{"compound": "CsUOSe2", "space_group": "No. 11", "method": "HSE06", "calculated minimum direct band gap [eV]": 2.64}
{"compound": "BaGaBi", "space_group": "P3m1", "method": "r²SCAN+rVV10", "Ga–Bi nearest-neighbor distance [Å]": 2.91, "Ba–Ga nearest-neighbor distance [Å]": 3.28}
{"compound": "La3ZnGa2", "space_group": "No. 123", "method": "r²SCAN", "C_abs/V of a small sphere in water (400–700 nm) [μm²/μm³]": 16, "C_abs/V of a small sphere in water (700–1350 nm) [μm²/μm³]": 3.7}
{"compound": "MgInAlO4", "space_group": "No. 91", "method": "r²SCAN", "mean Bader atomic volume of magnesium [Å^3]": 4.5, "mean Bader atomic volume of indium [Å^3]": 13.8, "mean Bader atomic volume of aluminum [Å^3]": 3.2, "mean Bader atomic volume of oxygen [Å^3]": 13.5}
{"compound": "NiPd3", "space_group": "No. 139", "method": "r²SCAN", "local magnetic moment on Ni [Bohr magnetons]": 1.11}
{"compound": "YZrRu2", "space_group": "P4/mmm", "method": "r²SCAN", "L*": 75, "CIELAB a*": 3, "yellowness (b*)": 4, "CIELAB chroma": 5}
{"compound": "AuIrS2", "space_group": "P63/mmc", "method": "r²SCAN", "volume [Å^3/atom]": 19.2}
{"compound": "C9H13NO4", "space_group": "No. 4", "method": "r²SCAN+rVV10", "mean Bader atomic volume of carbon [Å^3]": 8.7, "mean Bader atomic volume of hydrogen [Å^3]": 6.4, "mean Bader atomic volume of oxygen [Å^3]": 13.8, "mean Bader atomic volume of nitrogen [Å^3]": 16.1}
{"compound": "CaZrPt2As2", "space_group": "No. 194", "method": "r²SCAN", "bulk modulus K [GPa]": 109}
{"compound": "Sr3Pm2PuN6", "space_group": "No. 12", "method": "HSE06", "remark": "4f levels left out", "calculated minimum direct band gap [eV]": 1.54}
{"compound": "La5In2Te2", "space_group": "Cmce", "method": "r²SCAN+rVV10", "heat of formation [eV atom⁻¹]": -1.12}
{"compound": "C32H30N6O6V2", "space_group": "No. 2", "method": "r²SCAN+rVV10", "electron effective mass me* at 7° to [11−1] [mₑ]": 2.4, "electron eff. mass (16° off the (100) normal) [mₑ]": 13, "electron effective mass me* at 15° to [011] [mₑ]": 22}
{"compound": "Co8N", "space_group": "Fm-3m", "method": "r²SCAN + SOC", "spin magnetization [T]": 1.71}
{"compound": "CaSnSi4O10", "space_group": "No. 130", "method": "r²SCAN", "heat of formation [eV atom⁻¹]": -2.84}
{"compound": "MgHg(SO4)2", "space_group": "No. 12", "method": "r²SCAN", "electron effective mass me* at 13° to [101] [mₑ]": 0.76, "me*[010] [mₑ]": 0.93, "electron effective mass me* at 21° to [10−1] [mₑ]": 1.2}
{"compound": "La2Fe5C4", "space_group": "No. 69", "method": "r²SCAN", "mean Bader charge on lanthanum atoms [e]": 1.32, "mean Bader charge on iron atoms [e]": 0.53, "mean Bader charge on carbon atoms [e]": -1.33}